[r2SCAN meta-GGA] Bi4Ti3O12 [R-3]: ρ = 8.48 g/cm^3, crystal binding energy relative to isolated atoms = 5.24 eV per atom [experiment: Bi4Ti3O12 (orthorhombic, Aea2): density = 7.85 g/cm³]
[OFR2] PtPd6AgS8 [P-4]: ρ = 7.11 g/cm^3, N(EF) = 0.29 per eV per atom